{"formula": "bare CoSi2(111), ending in a Si-Co-Si trilayer", "case": "surface Si atom (bonded to 3 Co and 2 Si, and to O of the adsorbate; level with the adsorbate-free surface's top heavy atom) beside reacted HCOOH (split into OH (on Si) and CHO (on Co and Si)), coverage 0.91 per nm²", "xc": "PBEsol ΔSCF on r2SCAN+rVV10 geometries", "remark": "its lab check passed, but had no case like this; other products may be lower", "core-level Si 2p3/2 binding energy (from the Fermi level, calibrated to one measured line) [eV]": 99.83, "core-level Si 2p3/2 binding-energy shift (relative to the substrate's own line) [eV]": 0.25}
{"formula": "bare Si(100) p(2×2) surface with tilted dimers", "case": "surface Si atom (bonded to 3 Si, and to Cl of the adsorbate; 0.4 Å below the adsorbate-free surface's top heavy atom) beside intact adsorbed AlMe2Cl, θ = 0.85 nm⁻²", "xc": "HSE06 ΔSCF on r2SCAN+rVV10 geometries", "remark": "its lab check passed, but had no case like this; partly dissociated, with a bond stretched by over 18%; at best metastable, as a reacted form is lower", "core-level Si 2p3/2 binding energy (from the vacuum level of the adsorbate-free surface, calibrated to one measured line) [eV]": 105.15, "core-level Si 2p3/2 binding-energy shift (relative to the substrate's own line) [eV]": 0.85}
{"formula": "CH3-capped (101) facet of SiO2 in the α-cristobalite phase with 4.9 Si–CH3 bonds per nm²", "case": "surface Si atom (bonded to 3 O, and to F of the adsorbate; 2.3 Å below the adsorbate-free surface's top heavy atom) beside reacted ClF3 (split into ClF (with no bond to the surface), CH3F (with CH3 from the slab, with no bond to the surface) and F (on Si)), θ = 0.61 nm⁻²", "xc": "r2SCAN ΔSCF on r2SCAN+rVV10 geometries", "remark": "its lab check passed, but had no case like this; other products may be lower", "core-level Si 2p3/2 binding energy (from the vacuum level of the adsorbate-free surface, calibrated to one measured line) [eV]": 108.25, "core-level Si 2p3/2 binding-energy shift (relative to the substrate's own line) [eV]": 0.78, "initial-state part of the Si 2p3/2 shift (relative to the substrate's own line) [eV]": 0.58, "final-state (screening) part of the Si 2p3/2 shift (relative to the substrate's own line) [eV]": 0.20}
{"formula": "clean NiAl(110)", "case": "Si atom (in SiH3; bonded to 3 H, and to 2 Ni of the surface) of reacted SiH3Cl (split into SiH3 (on Ni) and Cl (on Al and Ni)), θ = 1.08 nm⁻²", "xc": "r2SCAN ΔSCF on r2SCAN+rVV10 geometries", "remark": "its lab check passed, but had no case like this; other products may be lower", "core-level Si 2p3/2 binding energy (from the Fermi level, calibrated to one measured line) [eV]": 99.67}
{"formula": "gaseous methylsilane (SiH3Me)", "case": "Si atom (bonded to 3 H and C), isolated gas-phase molecule", "xc": "r2SCAN ΔSCF on r2SCAN+rVV10 geometries", "core-level Si 2p3/2 binding energy (from the vacuum level, calibrated to one measured line) [eV]": 106.65, "core-level Si 2p3/2 binding-energy shift (relative to Si bonded to 4 H in gaseous SiH4) [eV]": -0.45, "initial-state part of the Si 2p3/2 shift (relative to Si bonded to 4 H in gaseous SiH4) [eV]": -0.25, "final-state (screening) part of the Si 2p3/2 shift (relative to Si bonded to 4 H in gaseous SiH4) [eV]": -0.20}
{"formula": "gaseous (3-aminopropyl)triethoxysilane (APTES)", "case": "Si atom (bonded to 3 O and C), isolated molecule", "xc": "HSE06 ΔSCF on r2SCAN+rVV10 geometries", "core-level Si 2p3/2 binding energy (from the vacuum level, calibrated to one measured line) [eV]": 106.88, "core-level Si 2p3/2 binding-energy shift (relative to Si bonded to 4 H in gaseous SiH4) [eV]": -0.22}
{"formula": "bare RuAl(110)", "case": "Si atom (in F3Si; bonded to 3 F, and to Ru of the surface) of reacted SiF4 (split into F3Si (on Ru) and F (on Al and Ru)), coverage 1.00 per nm²", "xc": "RPBE ΔSCF on r2SCAN+rVV10 geometries", "remark": "its lab check passed, but had no case like this; other products may be lower", "core-level Si 2p3/2 binding energy (from the Fermi level, calibrated to one measured line) [eV]": 101.30}
{"formula": "Si0.5Ge0.5(100)(2×1) surface with one hydrogen atom bonded to each end of every dimer", "case": "Si atom (in ClH2Si; bonded to 2 H and Cl, and to Si of the surface) of the adsorbed product of the step Si-H* + SiH2Cl2 → Si-SiH2Cl* + HCl, θ = 0.82 nm⁻²", "xc": "r2SCAN ΔSCF on r2SCAN+rVV10 geometries", "remark": "its lab check passed, but had no case like this; one random arrangement of the alloy; the product may have lower forms", "core-level Si 2p3/2 binding energy (from the vacuum level of the adsorbate-free surface, calibrated to one measured line) [eV]": 105.56, "core-level Si 2p3/2 binding-energy shift (relative to the substrate's own line) [eV]": 1.61, "initial-state part of the Si 2p3/2 shift (relative to the substrate's own line) [eV]": 0.44, "final-state (screening) part of the Si 2p3/2 shift (relative to the substrate's own line) [eV]": 1.17}
{"formula": "amorphous Si3N4 surface with 4.3 NH2 and 4.3 NH groups per nm²", "case": "surface Si atom (bonded to 3 N, and to O of the adsorbate; 2.2 Å below the adsorbate-free surface's top heavy atom) beside reacted MeCHO (inserted into a surface Si-N bond), θ = 0.86 nm⁻²", "xc": "PBEsol ΔSCF on r2SCAN+rVV10 geometries", "remark": "its lab check passed, but had no case like this; one small patch, and a learned potential made the glass; the surface is metastable, as it has a lower form; other products may be lower", "core-level Si 2p3/2 binding energy (from the vacuum level of the adsorbate-free surface, calibrated to one measured line) [eV]": 105.11, "core-level Si 2p3/2 binding-energy shift (relative to the substrate's own line) [eV]": 0.00}
{"formula": "bare Rh(111) slab", "case": "Si atom (in BrSi; bonded to Br, and to 3 Rh of the surface) of reacted SiBr4 (split into BrSi (on Rh) and 3 × Br (on Rh)), θ = 1.01 nm⁻²", "xc": "PBEsol ΔSCF on r2SCAN+rVV10 geometries", "remark": "its lab check passed, but had no case like this; other products may be lower", "core-level Si 2p3/2 binding energy (from the Fermi level, calibrated to one measured line) [eV]": 99.82}
{"formula": "clean MgO(100)", "case": "Si atom (in H9NSi3; bonded to 4 H and N, and to O of the surface) of reacted trisilylamine (rearranged), θ = 0.71 nm⁻²", "xc": "HSE06 ΔSCF on r2SCAN+rVV10 geometries", "remark": "its lab check passed, but had no case like this; other products may be lower", "core-level Si 2p3/2 binding energy (from the vacuum level of the adsorbate-free surface, calibrated to one measured line) [eV]": 104.53}
{"formula": "bare Co(0001) slab", "case": "Si atom (in Cl2Si; bonded to 2 Cl, and to 2 Co of the surface) of reacted SiH2Cl2 (split into Cl2Si (on Co) and 2 × H (on Co)), θ = 1.19 nm⁻²", "xc": "RPBE ΔSCF on r2SCAN+rVV10 geometries", "remark": "its lab check passed, but had no case like this; other products may be lower", "core-level Si 2p3/2 binding energy (from the Fermi level, calibrated to one measured line) [eV]": 100.40}
{"formula": "bare, unpassivated NiSi(010) (space group No. 62, Pnma setting, b shortest)", "case": "surface Si atom (bonded to H, 4 Ni and Si; 0.1 Å above the adsorbate-free surface's top heavy atom) beside reacted HBr (split into Br (on Si) and H (on Si)), θ = 0.89 nm⁻²", "xc": "RPBE ΔSCF on r2SCAN+rVV10 geometries", "remark": "its lab check passed, but had no case like this; the thin slab distorts; the surface is metastable, as it has a lower form; other products may be lower", "core-level Si 2p3/2 binding energy (from the Fermi level, calibrated to one measured line) [eV]": 99.23, "core-level Si 2p3/2 binding-energy shift (relative to the substrate's own line) [eV]": -0.45}
{"formula": "Ir(111)-(2×2) with 0.25 ML of O in fcc sites", "case": "Si atom (in C6H19N3Si; bonded to 3 N, and to O of the surface) of reacted SiH(NMe2)3 (rearranged), θ = 0.98 nm⁻²", "xc": "RPBE ΔSCF on r2SCAN+rVV10 geometries", "remark": "its lab check passed, but had no case like this; other products may be lower; the hole is probably overscreened in this small cell", "core-level Si 2p3/2 binding energy (from the Fermi level, calibrated to one measured line) [eV]": 101.94}
{"formula": "hydroxylated α-Al2O3(0001) slab carrying 15.3 bridging OH groups per square nanometer of surface", "case": "Si atom (bonded to 2 H and 2 Cl, and to O of the surface) of intact adsorbed SiH2Cl2, θ = 0.73 nm⁻²", "xc": "r2SCAN ΔSCF on r2SCAN+rVV10 geometries", "remark": "its lab check passed, but had no case like this; a bond of the surface opens", "core-level Si 2p3/2 binding energy (from the vacuum level of the adsorbate-free surface, calibrated to one measured line) [eV]": 106.35}
{"formula": "(-111)-oriented monoclinic ZrO2 after surface hydroxylation (4.5 × 10¹⁴ OH/cm² in bridging sites)", "case": "Si atom (in C3H9Si; bonded to 3 C, and to O of the surface) of the adsorbed product of the step O-H* + SiMe3(NMe2) → O-SiMe3* + HNMe2, θ = 0.75 nm⁻²", "xc": "r2SCAN ΔSCF on r2SCAN+rVV10 geometries", "remark": "its lab check passed, but had no case like this; the product may have lower forms", "core-level Si 2p3/2 binding energy (from the vacuum level of the adsorbate-free surface, calibrated to one measured line) [eV]": 105.45}